AsCa₄F₂P (Pmm2, no. 25) / HSE06 (remark: doubtful: it includes the strain energy of another functional's geometry) / energy of mixing from Ca2PF and Ca2AsF in the Pmmn structure: 1.936 meV/atom